Computed values

| Compound | Space group | Theory | Spin magnetic moment of Eu [μB] |
|---|---|---|---|
| monoclinic EuKPSe4 | P21/m, No. 11 | vdW-DF2 | 6.77 |
| cubic europium(II,III) sulfide | I-43d, No. 220 | r²SCAN+D3 | 6.47 |